First-principles data

According to r²SCAN, a Ga atom (bonded to 5 O; 3.93 Å from the defect) at an O vacancy holding one H (charge +1; as H on metal; the missing O was bonded to 1 In, 1 Ga and 1 Zn; nearest metals In at 2.1 Å, Zn at 2.4 Å, Ga at 3.3 Å, In at 3.5 Å and Zn at 3.7 Å) in reduced-density amorphous InGaZnO4 (ρ = 5.24 g cm⁻³) (remark: not checked against measurements; a learned potential made the glass; includes a lasting rearrangement of the glass; without the cell's charged background, about 0.2 eV higher per unit of positive charge; with the core hole its sign may differ) has a Ga 1s XPS binding energy shift (initial-state approximation) referenced to the mean of all Ga sites in the defect-free film of -0.02 eV and a Ga 1s BE shift (initial state only, same atom, defective minus pristine) of 0.01 eV.